Calculated properties

Calculations on SnBiLaS5 (space group Pbam) with r2SCAN+rVV10 yield a calculated band-gap energy of 0.56 eV. With r2SCAN+DMFT at 600 K with a fixed double counting, paramagnetic, we obtain for CuAl2-type iron distannide a DMFT gap in the paramagnetic phase of 0.0 eV, a largest instantaneous local magnetic moment along one axis from DMFT of 2.16 Bohr magnetons and a long-time μ_loc (DMFT) of 1.50 Bohr magnetons. With r2SCAN+rVV10, we obtain for Y2TiO7 (space group P21/m) (remark: the magnetic order is undecided) a maximum local magnetic moment of 0.60 Bohr magnetons, a spontaneous magnetization of 0.08 T and an E(lowest non-FM order) − E(FM) of -4 meV per magnetic atom. With r2SCAN+U, we obtain for NiCr2ZrO6 (space group P21/c) a net magnetization of 0.00 μB/atom. Calculations on Mo5AlO9 (space group P-3) with r2SCAN+U yield a net magnetization of 0.00 μB/atom. With HSE06, we obtain for MoFe3O6 (space group R-3) a calculated band-gap energy of 0.55 eV. Calculations on Sn3SbAs (space group C2/m) with r2SCAN+rVV10 yield a mean atomic volume of 26.5 Å^3/atom. With r2SCAN, we obtain for AuPdV (space group Imm2) a maximum local magnetic moment of 1.94 Bohr magnetons, a spontaneous magnetization of 0.00 T, a magnitude of the spin polarization at the Fermi level of 0.00 % and an E(lowest non-FM order) − E(FM) of -168 meV per magnetic atom.